Computed values

[PW91] Li₂MgSb in P6₃/mmc: lowest optical phonon at the zone centre (negative if imaginary) = -128.8 cm⁻¹
[DFT (PBEsol)] ordered In₀.₄Ga₀.₆P₀.₄As₀.₆ in Imm2, under uniaxial strain of -1.5% in the [001] direction: volume = 23.6 Å³/atom
[HSEsol] InGaAlAs3 in P3m1: calculated band gap = 0.95 eV
[PBE+D3(BJ)] ordered Ga₀.₅Al₀.₅P in P3m1, under uniaxial strain of -3% in the [11-20] direction: lowest optical phonon at the zone centre (negative if imaginary) = 85.56 cm⁻¹, mean electronic relative permittivity = 9.189, long-wavelength refractive index (mean over directions) = 3.031
[DFT (PBE)] Ir₂PtCuAl₄ in Pm, under uniaxial strain of -1% in the [100] direction: density of states within about 0.2 eV of the Fermi level = 0.460 states/eV per atom, energy relative to the unstrained cell = 0.781 meV/atom, uniaxial stress, positive in tension = -1.723 GPa
[SevenNet-0 (machine-learned potential)] ordered Mg₀.₂₅Cd₀.₅Zn₀.₂₅S in Pmmm, pressure: 6 GPa: volume = 18.0 Å³/atom
[HSE06@PBE] Pb₃HfZr₂O₉ in P3m1, ε_biax = -1.5% in the (0001) plane: calculated smallest direct gap = 4.086 eV
[hybrid DFT (HSE06)] VSnS₄ in P2/m, ε_biax = +1.5% in the (100) plane (remark: not the ground state): largest spin moment on one atom = 1.159 μB
[PBE+D3(BJ)] MoReS₃Se in P3m1, ε_biax = -3% in the (0001) plane: strain normal to the (0001) plane = 2.171 %
[DFT (PBEsol)] Zr₂PtNiGe₂ in P-4m2: formation energy = -0.93 eV/atom
[HSEsol] MgCoTi2O6 in R3: calculated band gap = 3.68 eV
[PET-OMAD-S (machine-learned potential)] GeSc₂Se₂Te₂ in Imm2, under uniaxial strain of -3.6% in the [001] direction: energy relative to the unstrained cell = 15.10 meV/atom, uniaxial stress, positive in tension = -5.575 GPa
[DFT (PBEsol)] MgSnO₂ in Pmc2₁: formation energy = -1.96 eV/atom
[DFT (PBEsol)] Ca₂TiMnO₆ in Fm-3m, in the Sr₂TiMnO₆ lattice: mean distance to the nearest neighbour = 2.057 Å, mean distance from the Ca site to its 12 nearest neighbours = 2.710 Å
[HSE06@PBE] ordered Hf₀.₅Zr₀.₅SnS₄ in C2/m, under uniaxial strain of +0.5% in the [010] direction: calculated band gap = 1.17 eV
[DFT (PBEsol)] RuNiAl₂ in P4/mmm, ε_biax = -1% in the (110) plane: density of states within about 0.2 eV of the Fermi level = 0.346 states/eV per atom, mean Fermi velocity = 5.377 10⁵ m/s, energy relative to the unstrained cell = 3.419 meV/atom, mean in-plane stress, positive in tension = -4.288 GPa